Computed values

Calculations on the reaction Si-O + H2S → Si-SH + H-O of one molecule with one Si-O bond in SiO2 glass (at one 1.64 Å bond picked for a low product, with the attacked Si bonded to 4 O, and the leaving O to 2 Si at an angle of 128° to the bond) with rev-vdW-DF2 on r2SCAN+rVV10 geometries (remark: the same calculation in r2SCAN+rVV10 missed its lab check on reaction energies; a learned potential made the glass) yield a reaction energy relative to the gas-phase molecule and the pristine glass (negative = exothermic) of 0.01 eV.

With transition-state theory on HSE06-D3(BJ)//r2SCAN+rVV10, we obtain for the reaction O-H* + Hf(NMe2)4 → O-Hf(NMe2)3* + HNMe2 (Hf(NMe2)4 = tetrakis(dimethylamido)hafnium) at a full inhibitor layer of butylphosphonic acid (bound by BuPO3H2 + OH* → PC4H10O3* + H2O; 3.3 per nm²) on amorphous HfO2 surface bearing 6.7 OH groups per nm² (1.19 nm² cell, gas at 10 Pa) (remark: not checked against measurements; from a constrained structure, not a true saddle; one patch of a glass that a learned potential made; with estimated vibrations) a log10 of the rate constant from the adsorbed state in s⁻¹ at 250 °C of -13.8.

Calculations on the wet-etch step in which aqueous HF2⁻ cleaves the SiC or SiCO model cluster Si(CH2SiH3)2(OH)-CH2SiH3 at the Si-C bond (3 further explicit waters, etchant at 1 mol/L, associative path) with ωB97M-V/C-PCM//B3LYP-D4 (remark: this method missed its lab check; the change with temperature is unreliable) yield a base-10 logarithm of the per-bond Eyring rate in s⁻¹ at 80 °C and an etchant concentration of 1 mol L⁻¹ of -10.6.

Calculations on a supported Au3 cluster on the bare (10-10) facet of ZnO in the wurtzite (B4) structure (unreacted with the surface) with r2SCAN+rVV10 (remark: this method missed its lab check; the flat form isn't level) yield an energy of the heaped or upright form less the flat-lying form of 0.27 eV.

Calculations on the cleavage of surface-bound SiO into adsorbed O and Si atoms on the Al-terminated (110) facet of γ-TiAl with rev-vdW-DF2 (remark: not checked against measurements) yield a surface reaction energy ΔE, each adsorbate in its own cell of -0.57 eV.

Calculations on the etch step *Rh + *Br → RhBr(g) (the Rh is an adatom, and takes Br from the terrace) on (111) surface of rhodium carrying 1.0 Br per nm² on the terrace (0.99 nm² cell) with rev-vdW-DF2//r2SCAN+rVV10 (remark: not checked against measurements; its electronic state is in doubt; r2SCAN+rVV10's magnetism here may be an artefact) yield an activation barrier relative to the initial state of 0.17 eV and a reverse reaction barrier with the products still adsorbed of 0.17 eV.

Calculations on Al-site Ni in niobium trialuminide in I4/mmm, #139 (the 2b Al site, D022 structure) with GGA-PBEsol (remark: not checked against measurements; it's magnetic in only some functionals) yield a defect formation energy relative to the lowest-energy Ni site at the Al-rich limit where a native defect becomes spontaneous of 2.35 eV, a defect formation energy relative to the lowest-energy Ni site at the Nb-rich limit where a native defect becomes spontaneous of 0.62 eV and a defect formation energy relative to the lowest-energy Ni site, with chemical potentials halfway between their extremes of 0.62 eV.

Calculations on a Ti interstitial in zinc blende silicon carbide (charge +4, no free-carrier scattering, 1e20 defects/cm³) with HSE06 (partly with r2SCAN force constants) + T-matrix and Boltzmann transport (remark: the same calculation in r2SCAN missed its lab check on dopants that give free carriers; the defect's scattering is probably a little low; may not be converged in the phonon mesh; from a small supercell, whose images affect the defect strongly) yield a lattice thermal conductivity at 300 K with defect scattering from force-constant changes only (defect mass neglected) of 282 W m-1 K-1.

With HSE06 on r2SCAN geometries, we obtain for a Ga atom (neighbours O at 1.86, 1.97 and 1.99 Å; nearest metal Zn at 3.16 Å; 1.67 Å from the defect) with the most spin in its sphere at an O vacancy (charge +1; the missing O was bonded to 3 Ga; nearest metals Ga at 1.7 Å, Ga at 2.7 Å, Ga at 3.2 Å, Zn at 3.3 Å and Zn at 3.4 Å) in amorphous In-Ga-Zn oxide (In:Ga:Zn = 1:2:1) (remark: not checked against measurements; a learned potential made the glass; this method's Ga and In couplings were 30 to 70% too small in two measured radicals; the isotropic part lacks core polarization; this form is never the stable one in HSE06) an isotropic hyperfine coupling a_iso of gallium-69 of 4026 MHz, a principal value of A(⁶⁹Ga) with the smallest magnitude of 3954 MHz, a principal ⁶⁹Ga hyperfine coupling constant of intermediate magnitude of 3955 MHz and a largest-magnitude principal value of the ⁶⁹Ga hyperfine tensor of 4170 MHz.

With transition-state theory on r2SCAN+rVV10, we obtain for one CO molecule in H-containing amorphous SiOCN (11 at.% H, simulated as Si40O40N18C10H14) (at one cell's bottleneck, in a ring of 9 Si, 3 C, 3 N and 3 O atoms, centred 2.23 Å from the nearest atom of the undisturbed glass, closest contact O to H 2.38 Å) (remark: not checked against measurements; the glass is a bond-switching model; for the intact gas, which may also react with the glass; the barrier is only a lower bound for its path; uncertain by an order of magnitude or more; a real film may be far more permeable) a log_10 of the 25 °C dilute-gas permeability through that cell, expressed in mol s⁻¹ m⁻¹ Pa⁻¹ of -27.3, a log_10 of the 200 °C dilute-gas permeability through that cell, expressed in mol s⁻¹ m⁻¹ Pa⁻¹ of -22.8 and a log_10 of the 400 °C dilute-gas permeability through that cell, expressed in mol s⁻¹ m⁻¹ Pa⁻¹ of -20.4.

With HSE06 ΔSCF, we obtain for an N atom (bonded to 3 Si at 1.76 to 1.78 Å; 1.8 Å from the defect's centre; 0.9 Å into the 4H-SiC from the interface) at a Si dangling bond (backed by two C and one N) (charge 0; spin moment 1 μB; 0.7 Å into the 4H-SiC from the interface) in a stack of nitrided SiO2 on 4H-SiC(11-20) (remark: atoms' shifts narrowly missed their lab check; one small model of the interface; the mean of any spin-split line) a N 1s core-electron binding energy (CEBE) from the 4H-SiC VBM, with one-line calibration to experiment of 395.94 eV.

With B3LYP-D4/C-PCM, we obtain for the transition state in the aqueous oxidation of the Ge-Si bond of Ge(SiH3)(OH)2-SiH3 (a cluster model of SiGe) by Cl2 (3 further explicit waters, etchant at 1 mol/L, one-step oxidation; at this point: Ge-Cl forms, Si-Cl forms, Ge-Si breaks and Cl-Cl breaks) a r(Ge–Si_leaving) of 2.603 angstrom, a modulus of the imaginary frequency ωi of 207 cm^-1, a length of the partially formed Ge-Cl bond of 2.918 angstrom and an attack angle relative to the bond to the leaving group of 59 deg.

Calculations on Al-site Nb in corundum (alumina) (in its lowest form at each charge) with DD-r2SCAN (remark: not checked against measurements) yield a lowest principal value of the force dipole tensor at defect charge q = +2, Fermi level at the top of the valence band (positive when it dilates the crystal) of 10.8 eV, an intermediate principal double-force moment of the defect (elastic dipole, positive = expansive), charge +2, Fermi level at the top of the valence band of 10.8 eV and a highest principal component of the elastic dipole tensor, P_max (charge state +2, Fermi level at the valence band maximum, positive for expansion of the host) of 25.7 eV.

Calculations on one hydrogen atom at an oxygen vacancy site in a-InGaZnO4 (cooling rate of 3 K/ps) (mean over sites) with DD-PBE0 (remark: a learned potential made the glass; not checked against measurements; in r2SCAN it would probably ionise first at some sites) yield a ΔE‡ of the lowest-barrier H hop among metals, defect charge +1 of 1.75 eV and an Ea,min of the single hop from H on metal to hydroxyl, q = +1 of 1.39 eV.

Calculations on the unimolecular decomposition of RuCl2Br2(g) to RuClBr2(g) and Cl(g) with PBE0-D3(BJ)//ωB97X-D3(BJ) (remark: not checked against measurements) yield a ΔE_diss(0 K) of 2.48 eV.

With r2SCAN+rVV10, we obtain for a cubic MgO (110) slab model (rock salt, Fm-3m, 10 cation layers, no substrate) (2×2 cell, with 2 HF taken up on each face per 50 Å² cell) (remark: the same calculation in HSE06 missed its lab check; sensitive to the arrangement of H; the k-mesh can miss a band edge) a bulk-referenced ionization potential (average of the two surfaces) of 7.10 eV.

With HSE06 on r2SCAN geometries, we obtain for an O atom (bonded to 2 In and 1 Zn; 3.27 Å from the defect) at an O vacancy (charge +2; the missing O was bonded to 3 In; nearest metals In at 2.1 Å, In at 2.6 Å, In at 3.4 Å, In at 3.5 Å and In at 3.5 Å) in amorphous In-Zn-O with In:Zn = 2:1 (remark: such values missed their lab check; a learned potential made the glass) an electric quadrupole coupling constant C_Q of the O-17 nucleus of 5.29 MHz.

Calculations on the gas-phase dissociative electron attachment e⁻ + V(NMe2)2 → V(NMe2)⁻ + NMe2 with B2GP-PLYP-D3(BJ)//ωB97X-D3(BJ) (remark: not checked against measurements) yield a thermochemical threshold Eth(0 K) of 2.71 eV.

Calculations on a freestanding 2.28 nm thick membrane with (111) surface orientation, made of molybdenum in Im-3m, #229 (25 atomic layers, 300 K, current along [10-1]) with PBEsol on rescaled r2SCAN geometries (remark: not checked against measurements) yield a G_ball/W (ΔEF = -0.2 eV) of 16.9 G₀/nm, a G_ball/W (ΔEF = -0.1 eV) of 16.1 G₀/nm, a G_ball/W (ΔEF = +0.1 eV) of 14.6 G₀/nm and a G_ball/W (ΔEF = +0.2 eV) of 16.0 G₀/nm.

With ωB97X-D3(BJ), we obtain for the saddle point of the gas-phase MoOF4 + SiH(NH2)3 → MoH(O)F3 + SiF(NH2)3 reaction (singlet path; second reactant: a molecular model of a hydride on nitride; surface modeled: silicon nitride) (remark: another of the model's groups binds in the highest saddle, which may lie too low) a r_Si–F (forming bond) of 2.02 angstrom and a Mayer bond order of the developing silicon–fluorine bond of 0.42.

With CCSD(T)//ωB97X-D3(BJ), we obtain for the gas-phase dissociative electron attachment e⁻ + SiF(OMe)2 → SiF(OMe) + OCH3⁻ (remark: not checked against measurements) a thermochemical threshold Eth(0 K) of 1.28 eV.

Calculations on a freestanding ZrO2 membrane with (011) faces and 8 cation layers, derived from the monoclinic P21/c polymorph (with 1 HF taken up on each face per 38 Å² cell) with PBEsol on r2SCAN+rVV10 geometries (remark: not checked against measurements) yield a γ_surf (mean of both faces, relative to the crystal and free HF at 0 K) of 0.40 J/m^2, an energy with respect to the bulk monoclinic (P21/c) phase and isolated HF at 0 K of 117.5 meV per cation and an integral adsorption energy per HF, starting from the uncovered film (negative for exothermic uptake) of -2.589 eV.

Calculations on the reaction [C2H5O]* + Ru(EtCp)2 → EtCp* + [C2H5O]Ru(EtCp) (Ru(EtCp)2 = bis(ethylcyclopentadienyl)ruthenium) at a full inhibitor layer of ethanol (bound by EtOH → C2H5O* + ½ H2; 6.7 per nm²), less one molecule per cell, on clean TiN(100) (1.78 nm² cell, gas at 10 Pa) with transition-state theory on rev-vdW-DF2//r2SCAN+rVV10 (remark: not checked against measurements; a lower path may exist; from a constrained structure, not a true saddle; its electronic state is in doubt; the final products' energy is unknown; with estimated vibrations) yield a common logarithm of the net per-site reaction rate in s⁻¹ at 150 °C, competition from other reactions ignored of -67.4, a common logarithm of the net per-site reaction rate in s⁻¹ at 250 °C, competition from other reactions ignored of -54.7 and a common logarithm of the net per-site reaction rate in s⁻¹ at 350 °C, competition from other reactions ignored of -46.0.

With ωB97M(2) with measured sublimation enthalpies and rev-vdW-DF2's formation energy of the solid, we obtain for the reaction TiF4(g) + 5/2 [AlI3]2(g) + 13/2 H2(g) → Al3Ti(s) + 2 AlF2I(g) + 13 HI(g) (remark: the same calculation in ωB97M-V missed its lab check) a 298 K reaction enthalpy of 13.56 eV.

Calculations on CaAl4 in I4/mmm, #139 (r2SCAN structure) with r²SCAN yield a resistivity–mean free path product for transport along a, constant-λ approximation of 15.5 ×10⁻¹⁶ Ω m², a ρ₀λ product along c (constant mean free path approximation) of 37.1 ×10⁻¹⁶ Ω m² and a resistivity scaling figure of merit ρλ (constant-λ approximation, from orientation-averaged σ) of 19.2 ×10⁻¹⁶ Ω m².

Calculations on Mg and Zr co-doped wurtzite GaN (8.33% and 8.33% of cation sites, respectively) ((0001) film at +2% biaxial strain, one quasi-random Ga40Mg4Zr4N48 cell) with GGA-PBEsol (remark: the same calculation in HSE06 missed its lab check) yield a theoretical bandgap energy (counting any defect levels) of 1.62 eV.

Calculations on an O atom (bonded to 1 In, 2 Ga and 1 Zn; to 1 In, 1 Ga and 1 Zn without the defect; 3.86 Å from the defect) at an O vacancy (charge 0; the missing O was bonded to 2 In and 1 Ga; nearest metals Ga at 1.6 Å, In at 1.7 Å, In at 2.2 Å, Zn at 2.7 Å and Ga at 2.7 Å) in amorphous In-Ga-Zn oxide (In:Ga:Zn = 1:3:2) with HSE06 on r2SCAN geometries (remark: such values missed their lab check; a learned potential made the glass; the sign means little, as η is near 1) yield an electric quadrupole coupling constant C_Q of the O-17 nucleus of 3.53 MHz.

With HSE, we obtain for W-doped t-HfO2 (P42/nmc) with 12.5% of cation sites substituted and 6.25% of cation sites vacant for charge compensation (stress-free, one quasi-random Hf26W4O64 cell) (remark: not checked against measurements; the tetragonal cell is distorted, and is tetragonal only on average) a shortest axis of the pseudocubic unit cell of 5.064 angstrom, an intermediate axis length of the pseudocubic unit cell of 5.113 angstrom and a largest pseudocubic lattice parameter of 5.159 angstrom.

With DFT-LDA, we obtain for La,Si-codoped polar orthorhombic (Pca2_1) ZrO2 with La on 6.25% and Si on 3.12% of the cation sites and compensating vacancies on 1.56% of the O sites (stress-free, one quasi-random Zr29La2SiO63 cell, uniform polarization reversal with oxygen crossing the cation planes, through Pbcm) (remark: the same calculation in r2SCAN+rVV10 missed its lab check; real films switch at far lower fields) a forward-switching intrinsic Ec, from the steepest gradient of the energy–polarization path of 16.9 MV/cm and an Ec (intrinsic, max. path slope, backward) of 13.3 MV/cm.

With GGA-PBEsol, we obtain for the solute Mo on the (111) surface of Cu in Fm-3m (unreconstructed, with the A step (close-packed, with a square microfacet), on the vicinal (557) surface with terraces 12.4 Å wide, one Mo per 7.6 Å of step, with Mo in place of a step-edge Cu atom) (remark: converged only to about 0.04 eV) a work function change relative to the clean surface of -0.02 eV.

With r2SCAN ΔSCF on r2SCAN+rVV10 geometries, we obtain for a surface N atom (bonded to H and Si, and to C of the adsorbate; 0.3 Å below the adsorbate-free surface's top heavy atom) beside reacted W(CO)6 (inserted into a surface Si-N bond) on a-Si3N4 surface at coverages of 4.3 nm⁻² for NH2 and 4.3 nm⁻² for NH (coverage 0.86 per nm²) (remark: its lab check passed, but had no case like this; one small patch, and a learned potential made the glass; the surface is metastable, as it has a lower form; other products may be lower) an EB(N 1s) (adsorbate-free surface E_vac = 0, calibrated to one experimental line) of 402.82 eV, a ΔBE(N 1s) vs. the substrate peak of 1.80 eV, an initial-state component of the N 1s binding energy shift with respect to the substrate line of 1.60 eV and a final-state term of ΔEB(N 1s) relative to the substrate peak of 0.20 eV.

Calculations on a free-standing 0.66 nm thick (100) film of Nb in Im-3m (4 atomic layers) with PBEsol on rescaled r2SCAN geometries (remark: this method missed its lab check on elements' work functions) yield a WF of 3.71 eV.